Simulation summary

Task: estimate the PET-MAD-S 1.6 (machine-learned potential) result for AlGaSc3N5 (I4mm, No. 107) (same cell size and shape as Sc3InAlN5).
Answer: softest optical mode frequency at q = 0 (negative if unstable) -157.5 cm⁻¹

Q: What does PBEsol give for Au2AsPO8 (C2, No. 5)?
A: The electron band mass is 2.64 m_0.

Q: What does HISS give for CdAgCaSi2 (I-4m2, No. 119)?
A: The calculated electronic band gap is 0.00 eV.

Task: estimate the HSE06 result for W2N (P63/mmc, No. 194) ((0001) biaxial strain, ε = +1.6%) (remark: without LO-TO splitting).
Answer: top zone-centre optical mode 584 cm⁻¹

Q: What does r2SCAN+D3(BJ) give for Pt2TaSSe5 (P3m1, No. 156) (under 1 GPa pressure)?
A: The mean atomic volume is 20.8 Å3/atom.

Q: What does r2SCAN give for Rh2Ru4TiTa (P4/mmm, No. 123)?
A: The density of states within about 0.2 eV of the Fermi energy is 1.009 states/eV per atom.

Q: What does r2SCAN give for HgNiF6 (R-3, No. 148)?
A: The total (electronic + ionic) dielectric constant is 8.0.

Task: estimate the HSE06 result for Ga6Ca4O13 (I-43m, No. 217) (same cell size and shape as Ca4Al6O13).
Answer: average distance from each atom to its closest neighbor 1.898 Å and mean bond length between the Ga site and its 4 nearest neighbours 1.815 Å

Q: What does PBEsol give for TiTaSi (Cmcm, No. 63)?
A: The polycrystalline longitudinal elastic wave velocity vl is 5.814 km/s, the shear sound speed (polycrystalline) is 3.185 km/s and the θD^el is 423.8 K.

Q: What does r2SCAN+SOC give for GaCu4La (Cmmm, No. 65)?
A: The E_form is -0.28 eV per atom.

Q: What does r2SCAN+D4 give for Mg2C3 (C2/m, No. 12)?
A: The mean atomic volume is 10.8 Å3/atom.

Q: What does HISS+SOC give for SnCa2Te3 (Immm, No. 71) (ε_[010] = -2%, uniaxial)?
A: The calculated minimum direct band gap is 1.575 eV.